rhombohedral ordered Mg0.5Zn0.5Se0.5Te0.5 [R3m, #160] / PBEsol / formation energy from the elements -0.8 eV per atom
WN [P63mc] / BLYP (remark: doubtful: it includes the strain energy of another functional's geometry) / formation energy from the elements -0.3 eV per atom; vs experimental value: WN (δ, WC-type, P-6m2): formation enthalpy = -24.5 kJ/mol (298 K)
RbGdTa2O7 [P4/mmm] / PBE+U / formation energy from the elements -3.3 eV per atom
monoclinic LiAg7O4 [C2/m, #12] / SevenNet-l3i5+D3(BJ) (machine-learned potential) (remark: doubtful: it relaxed to a cell whose proportions differ from the given one's by over 8%) / formation energy from the elements -0.2 eV per atom
monoclinic Co3Pt2Si10 [C2/m, #12] / PBEsol / formation energy from the elements -0.6 eV per atom
tetragonal Cu6SbSn [P4/mmm, #123] / SevenNet-l3i5 (machine-learned potential) / formation energy from the elements 0.1 eV per atom
monoclinic ordered Ta1.5Nb0.5C [P21/m, #11] / MACE-MPA-0 (machine-learned potential) / formation energy from the elements -0.6 eV per atom
In4GaBi5 [R3m] / PBE / formation energy from the elements 0.0 eV per atom